Computed values

crystal  functional  energy relative to the rutile phase [meV/atom]
alpha-quartz silica  revPBE+D3(BJ)  -49.78